Task: estimate the r2SCAN on r2SCAN+rVV10 geometries result for a surface Mo atom (bonded to 10 Mo, and to N, C and Co of the adsorbate; 0.2 Å above the adsorbate-free surface's top heavy atom; one of 2 alike) beside intact adsorbed Co(CO)3(NO) on bare Mo(110) (coverage 0.89 per nm²).
Answer: Bader charge of Mo (ground state) 0.51 e and Bader charge of Mo (with the core hole, counting its charge) 0.06 e